According to r²SCAN+U+rVV10, AsBrMn₂ (P3̄m1, No. 164) has a net magnetization of 0.00 μB/atom.